Calculated properties

crystal	symmetry	case	method	formation energy [eV]
PbGeC2	#156	C_Ge (q = 0) (site 2 of 2), 32-atom supercell, referenced to the pure elements	MACE-MPA-0 (machine-learned potential)	2.33
rutile TiO2	P42/mnm	neutral O vacancy, 24-atom cell, O-rich	SevenNet-0 (machine-learned potential)	4.22
ordered Sn0.25Si0.25Ge0.5	#1	Sn_Ge (q = 0) (site 2 of 4), 32-atom supercell, referenced to the pure elements	PET-OMAD-S (machine-learned potential)	0.28
Zn6SSe4Te	#156	Va_Se (q = 0) (site 3 of 4), 36-atom supercell, referenced to the pure elements	SevenNet-l3i5+D3(BJ) (machine-learned potential)	3.82